Compound  Symmetry  Case  Method  Remark  Result
Ga2InMn3Ni6 (10-10)  P-3m1  3.6 Å film  DFT (PBE)  doubtful  spin polarisation near the Fermi level -26.73 %
Co (311)  Fm-3m  13.8 Å film  RPBE  -  spin polarisation near the Fermi level -73.44 %; largest spin moment on one atom 1.898 μB
CoPd (11-20)  R-3m  9.2 Å film  DFT-LDA  doubtful  spin polarisation near the Fermi level -74.07 %
CsFeSe2  Immm  -  DFT-LDA  doubtful: the average over energy may be far from the value at the Fermi level itself, and can even change the other way  spin polarisation near the Fermi level 26.91 %
Al2CoCu (110)  P4/mmm  10.2 Å film  r2SCAN meta-GGA  doubtful  spin polarisation near the Fermi level -0.95 %
CeGa2Pd2  P4/nmm  -  DFT (PBEsol)  -  spin polarisation near the Fermi level 51.65 %; largest spin moment on one atom 0.478 μB
Fe2Co3Ni3  Pmmm  Pt substituting for Co (next to 2 Co, 4 Fe and 6 Ni), 16.7% Pt  DFT (PBEsol)  -  spin polarisation near the Fermi level -41.89 %; net spin moment of the cell 22.84 μB; largest spin moment on one atom 2.741 μB
AgNi  P-6m2  -  DFT (PBEsol)  -  spin polarisation near the Fermi level -50.08 %
Co3MgO4 (100)  C2/m  9.5 Å film  DFT (PBEsol)  not the ground state; doubtful  spin polarisation near the Fermi level -92.13 %
L10 FeNi (110)  -  5.2 Å film  WC  doubtful  spin polarisation near the Fermi level -57.76 %
Al2Cu3  -  (001) surface slab, about 10 Å thick ({103} on the underlying tetragonal axes), with Co for the outermost Al  PW91  -  spin polarisation near the Fermi level -50.45 %; largest spin moment on one atom 1.189 μB
L11 PtCo  R-3m  (11-20) surface, 4.1 Å film  DFT (PBE)  -  spin polarisation near the Fermi level -71.83 %; largest spin moment on one atom 2.044 μB
PdAu3  -  (111) film, about 9 Å thick, with Fe for the outermost Au  LDA (VWN)  -  spin polarisation near the Fermi level -51.50 %; largest spin moment on one atom 2.886 μB
Hg2Pt  P4/mmm  Co_Pt center, 1 in 8  r2SCAN meta-GGA  -  spin polarisation near the Fermi level -11.65 %; net spin moment of the cell 1.173 μB; largest spin moment on one atom 1.737 μB
C15 ZrCo2  Fd-3m  Fe substituting for Co, 1 in 16  r2SCAN meta-GGA  -  spin polarisation near the Fermi level -10.12 %; largest spin moment on one atom 2.542 μB
Mn8Ru4SiGe3  P-43m  -  DFT (PBEsol)  doubtful: the average over energy may be far from the value at the Fermi level itself, and can even change the other way  spin polarisation near the Fermi level 74.13 %